Computed values

At the r2SCAN level, 4H-SiC (space group P6₃mc) in which Sn replaces 6.25% of the C atoms (3.0×10²¹ cm⁻³) (periodic array of neutral dopants, site beside 4 Si (hexagonal), at the undoped r2SCAN lattice, site symmetry 3m, no spin-orbit coupling) (remark: not checked against measurements; another form is close in energy, and other methods may prefer it; the doped cell is a semimetal) shows a theoretical mean energy of the third-lowest impurity band in the gap (above the valence band edge) of 2.52 eV, a theoretical bottom of the third-lowest impurity band in the gap (above the valence band edge) of 2.34 eV, a theoretical top of the third-lowest impurity band in the gap (above the valence band edge) of 3.04 eV, a filling of the third-lowest impurity band in the gap of 17 %, a share on Sn of the third-lowest impurity band in the gap of 34 % and a share on Sn's neighbors of the third-lowest impurity band in the gap of 24 %.